First-principles data

r²SCAN ΔSCF on r²SCAN+rVV10 geometries predicts that a surface Ga atom (bonded to 3 O, and to C of the adsorbate; 1.2 Å below the adsorbate-free surface's top heavy atom) beside reacted CF2 (split into CF (on Ga and O) and F (on Ga and Zn)) on bare amorphous InGaZnO4 (coverage 0.86 per nm²) (remark: its lab check passed, but had no case like this; one small patch, and a learned potential made the glass; its calibration, in a metal, may not carry over; other products may be lower) has a core-level Ga 2p3/2 binding energy (from the vacuum level of the adsorbate-free surface, calibrated to one measured line) of 1124.06 eV.
HSE06 ΔSCF on r²SCAN+rVV10 geometries predicts that a surface Ga atom (bonded to 3 O, and to Cl of the adsorbate; 0.1 Å above the adsorbate-free surface's top heavy atom; one of 2 alike) beside the adsorbed product of the step HfCl4 → HfCl3* + Cl* on adsorbate-free β-Ga2O3(010) (coverage = 0.73/nm2) (remark: its lab check passed, but had no case like this; the surface is metastable, as it has a lower form; its calibration, in a metal, may not carry over; the product may have lower forms) has a core-level Ga 2p3/2 binding energy (from the vacuum level of the adsorbate-free surface, calibrated to one measured line) of 1123.37 eV.
PBEsol ΔSCF on r²SCAN+rVV10 geometries predicts that a Ga atom (in C2H6Ga; bonded to 2 C, and to Si of the surface) of reacted GaMe3 (split into C2H6Ga (on Si) and CH3 (on Si)) on clean Si(100)-p(2×2) with buckled dimers (coverage = 0.85/nm2) (remark: its lab check passed, but had no case like this; its calibration, in a metal, may not carry over; other products may be lower) has a core-level Ga 2p3/2 binding energy (from the vacuum level of the adsorbate-free surface, calibrated to one measured line) of 1121.94 eV.
PBEsol ΔSCF on r²SCAN+rVV10 geometries gives a Ga atom (bonded to 3 F) of gaseous gallium trifluoride (GaF3) (isolated gas-phase molecule) (remark: its lab check passed, but lacked some of these elements; its calibration, in a metal, may not carry over) a core-level Ga 2p3/2 binding energy (from the vacuum level, calibrated to one measured line) of 1126.89 eV.
PBEsol ΔSCF on r²SCAN+rVV10 geometries gives a Ga atom (bonded to 3 C, and to O of the surface) of intact adsorbed GaEt3 on low-cristobalite SiO2 (101) facet terminated by single silanols at 4.9/nm² (coverage = 0.61/nm2) (remark: its lab check passed, but had no case like this; its calibration, in a metal, may not carry over) a core-level Ga 2p3/2 binding energy (from the vacuum level of the adsorbate-free surface, calibrated to one measured line) of 1121.50 eV.
HSE06 ΔSCF on r²SCAN+rVV10 geometries predicts that clean GaAs(110) (remark: its calibration, in a metal, may not carry over) has a core-level Ga 2p3/2 binding energy (interior line, about 4 Å deep, from the vacuum level, calibrated to one measured line) of 1121.84 eV and a core-level As 3d5/2 binding energy (interior line, about 4 Å deep, from the vacuum level, calibrated to one measured line) of 45.74 eV.
PBEsol ΔSCF on r²SCAN+rVV10 geometries gives a surface Ga atom (bonded to 3 N, and to N of the adsorbate; 1.8 Å below the adsorbate-free surface's top heavy atom) beside the adsorbed product of the step NH2* + aniline → NHPh* + NH3 on (NH2 + H)/GaN(10-10) (one Ga-NH2 bond per top Ga, one N-H bond per top N) (coverage = 1.01/nm2) (remark: its lab check passed, but had no case like this; its calibration, in a metal, may not carry over; the product may have lower forms) a core-level Ga 2p3/2 binding energy (from the vacuum level of the adsorbate-free surface, calibrated to one measured line) of 1120.93 eV.
r²SCAN ΔSCF on r²SCAN+rVV10 geometries predicts that a Ga atom (bonded to 3 Br) of gaseous gallium tribromide (GaBr3) (isolated gas-phase molecule) (remark: its lab check passed, but lacked some of these elements; its calibration, in a metal, may not carry over) has a core-level Ga 2p3/2 binding energy (from the vacuum level, calibrated to one measured line) of 1125.75 eV.
PBEsol ΔSCF on r²SCAN+rVV10 geometries gives a Ga atom (in C2H6Ga; bonded to 2 C, and to 2 O of the surface) of reacted GaMe3 (split into C2H6Ga (on O) and CH3 (on Mo)) on half-monolayer (2×1) phase of O in triply coordinated sites on Mo(110) (coverage = 0.89/nm2) (remark: its lab check passed, but had no case like this; its calibration, in a metal, may not carry over; other products may be lower) a core-level Ga 2p3/2 binding energy (from the Fermi level, calibrated to one measured line) of 1117.30 eV.
HSE06 ΔSCF on r²SCAN+rVV10 geometries predicts that a Ga atom (bonded to 3 C, and to O of the surface) of intact adsorbed GaMe3 on hydroxylated m-HfO2(-111) slab with 2.3 singly coordinated and 2.3 bridge-bonded OH groups per nm² of surface (coverage = 0.76/nm2) (remark: its lab check passed, but had no case like this; its calibration, in a metal, may not carry over) has a core-level Ga 2p3/2 binding energy (from the vacuum level of the adsorbate-free surface, calibrated to one measured line) of 1121.28 eV.
PBEsol ΔSCF on r²SCAN+rVV10 geometries gives a Ga atom (bonded to 3 C, and to O of the surface) of intact adsorbed GaEt3 on Ir(111) slab with a p(2×2) array of O adatoms in threefold fcc positions (¼ monolayer) (coverage = 0.98/nm2) (remark: its lab check passed, but had no case like this; its calibration, in a metal, may not carry over; at best metastable, as a reacted form is lower) a core-level Ga 2p3/2 binding energy (from the Fermi level, calibrated to one measured line) of 1115.48 eV.
PBEsol ΔSCF on r²SCAN+rVV10 geometries predicts that a Ga atom (bonded to 3 C, and to O of the surface) of intact adsorbed GaMe3 on hydroxylated α-Al2O3(0001) (15.3 bridging OH/nm²) (coverage = 0.73/nm2) (remark: its lab check passed, but had no case like this; its calibration, in a metal, may not carry over) has a core-level Ga 2p3/2 binding energy (from the vacuum level of the adsorbate-free surface, calibrated to one measured line) of 1120.82 eV.